DFT results

Task: estimate the HISS result for the neutral hydrogen interstitial in Co$_{5}$Se$_{8}$ (space group I-4m2, no. 119) (26-atom cell).
Answer: N(E) within ~0.4 eV of E$_{F}$ 0.234 states/eV per atom

Q: What does rMS-RPBEl give for CaBSi (space group P-6m2, no. 187)?
A: The N(E) within ~0.4 eV of E$_{F}$ is 0.306 states/eV per atom.

Task: estimate the HSE06 hybrid DFT result for a neutral titanium vacancy (next to 2 Bi and 10 Ti) in Ti$_{7}$Bi (space group I4/mmm, no. 139) (32-atom cell).
Answer: N(E) within ~0.4 eV of E$_{F}$ 0.742 states/eV per atom

Task: estimate the rev-vdW-DF2 result for a substitutional antimony impurity at the tin site in Au$_{4}$Sn$_{3}$ (space group I-43d, no. 220) (1 in 12).
Answer: N(E) within ~0.4 eV of E$_{F}$ 0.365 states/eV per atom

Task: estimate the HSE06 hybrid DFT result for a neutral yttrium-on-magnesium antisite in Mg$_{2}$Y$_{3}$Au$_{3}$Zn (space group Cm, no. 8) (27-atom cell).
Answer: N(E) within ~0.4 eV of E$_{F}$ 0.587 states/eV per atom

Q: What does r2SCAN meta-GGA give for a neutral Hf vacancy (site 1 of 5) in Hf5ZrC3N3 (space group P3m1) (36-atom cell)?
A: The N(E) within ~0.4 eV of E$_{F}$ is 0.188 states/eV per atom.

Task: estimate the r2SCAN+rVV10+SOC result for LaFeIrSi$_{2}$ (space group I-4m2, no. 119).
Answer: N(E) within ~0.4 eV of E$_{F}$ 0.500 states/eV per atom

Task: estimate the GGA-PBEsol result for Ti$_{2}$WNb$_{2}$C$_{5}$ (space group R3m, no. 160).
Answer: N(E) within ~0.4 eV of E$_{F}$ 0.323 states/eV per atom